{"formula": "short-circuited Pd/PbZr0.5Ti0.5O3/Pd heterostructure (tetragonal P4mm film, all layers (001)-oriented)", "case": "16 cation planes thick, ending in (Zr,Ti)O2 below and PbO above, ordered alloy, fcc Pd strained to fit the film, single domain, polarized away from the top interface, planes counted from the interface that the polarization points away from", "xc": "r2SCAN+rVV10", "remark": "not checked against measurements; an interface reacted", "out-of-plane polar cation-anion offset in cation plane 13 [Å]": 0.42, "out-of-plane polar cation-anion offset in cation plane 14 [Å]": 0.32, "out-of-plane polar cation-anion offset in cation plane 15 [Å]": 0.37, "out-of-plane polar cation-anion offset in cation plane 16 [Å]": 0.36}
{"formula": "short-circuited CoAl/PbTiO3/CoAl (001) heterostructure with Co-terminated CoAl and with PbTiO3 in the tetragonal P4mm phase", "case": "16 cation planes thick, ending in TiO2 below and PbO above, CsCl-type CoAl strained to fit the film, abrupt single-domain model, polarized away from the top interface, planes counted from the interface that the polarization points away from", "xc": "r2SCAN+rVV10", "remark": "not checked against measurements", "out-of-plane polar cation-anion offset in cation plane 13 [Å]": 0.35, "out-of-plane polar cation-anion offset in cation plane 14 [Å]": 0.26, "out-of-plane polar cation-anion offset in cation plane 15 [Å]": 0.31, "out-of-plane polar cation-anion offset in cation plane 16 [Å]": 0.22}